First-principles data

ZB InP, neutral phosphorus vacancy (V(P)), supercell size: 32 atoms, chemical potential limit: P-rich / PBE+D3(BJ) (remark: doubtful: it includes the strain energy of another functional's geometry) / formation energy: 2.52 eV
LiCsH4SO5 (Cm, No. 8), neutral oxygen vacancy (V(O)) (site 1 of 4), 24-atom supercell, elemental reference states / PBE+D3(BJ) (remark: doubtful: it includes the strain energy of another functional's geometry) / formation energy: 3.65 eV
ordered AlP0.5Sb0.5 (P-4m2, No. 115), neutral phosphorus vacancy (V(P)), 32-atom supercell, elemental reference states / PBEsol / formation energy: 3.53 eV
B2 AlIr, neutral aluminum vacancy (V(Al)), supercell size: 64 atoms, chemical potential limit: Al-rich / r2SCAN / formation energy: 1.51 eV
ordered Ge0.5Si0.5O2 (Cmmm, No. 65), neutral oxygen vacancy (V(O)) (next to 2 Ge and 1 Si), 24-atom supercell, elemental reference states / r2SCAN (remark: doubtful: it includes the strain energy of another functional's geometry) / formation energy: 5.21 eV
Mo3NbS8 (P-6m2, No. 187), neutral sulfur vacancy (V(S)) (site 3 of 4), 36-atom supercell, elemental reference states / PBE+D3(BJ) / formation energy: 3.34 eV
Ga5CoY (P4/mmm, No. 123), neutral yttrium vacancy (V(Y)), 28-atom supercell, elemental reference states / PET-OMat-S (machine-learned potential) / formation energy: 2.72 eV
TaMoS4 (P-6m2, No. 187), neutral sulfur vacancy (V(S)) (next to 3 Ta), 24-atom supercell, elemental reference states / rev-vdW-DF2 / formation energy: 3.06 eV